Computed values

Task: estimate the TASK result for W_Ga near the a-HfO2/a-InGa3Zn2O8 interface (1.5 Å into the amorphous InGa3Zn2O8 from interface 1) (remark: one site in one model; one charge is only metastable; the glass itself may hold the carrier; includes a wider rearrangement of the stack; the same calculation in HSE06 missed its lab check).
Answer: defect level (+2/+1) above E_V of a-InGa3Zn2O8 3.68 eV and defect level (+2/0) above E_V of a-InGa3Zn2O8 3.49 eV

Task: estimate the TASK result for a Si dangling bond (backed by three Si) near the interface of Al-doped HfO2/SiO2 on Si(001) (0.7 Å into the Si from interface 1, the upper (001) face of Si against SiO2) (remark: one site in one model; the same calculation in HSE06 failed its lab check).
Answer: disproportionation energy U_eff for 2 D^q → D^(q+1) + D^(q−1), q = 0 0.98 eV

Task: estimate the HSE06 on r²SCAN geometries result for an O atom (bonded to 1 In, 1 Ga and 1 Zn; 1.94 Å from the defect) at interstitial H (charge -1; as a hydroxyl; nearest metals Ga at 2.4 Å, Zn at 2.4 Å, Ga at 2.6 Å, In at 2.8 Å and Zn at 2.9 Å) in amorphous mixed oxide of indium, gallium and zinc in the atomic proportions 2:2:1 (remark: such values missed their lab check; a learned potential made the glass; it may ionize in a larger cell; metals trap two of the electrons, and in HSE06 such forms are almost never as stable as charge +1).
Answer: C_Q (e²qQ/h) of ¹⁷O 4.43 MHz

Task: estimate the transition-state theory on r²SCAN+rVV10 result for the reaction Hf(NEtMe)4 → HfC12H32N4(H)* (in which the surface's O-H bond parts, with what it took from the surface in brackets; Hf(NEtMe)4 = tetrakis(ethylmethylamido)hafnium) at a full inhibitor layer of acetylacetone (enol) (bound by Hacac + OH* → C5H7O2* + H2O; 3.3 per nm²), less one molecule per cell, on OH-terminated amorphous HfO2 (6.7 OH nm⁻²) (1.19 nm² cell, gas at 10 Pa) (remark: not checked against measurements; crowded by its periodic images; one patch of a glass that a learned potential made; with estimated vibrations).
Answer: log10 of the prefactor of the reaction from the adsorbed state in s⁻¹ at 250 °C 9.4 and decadic logarithm of the rate coefficient in s⁻¹ for reaction out of the adsorbed state at 250 °C 0.0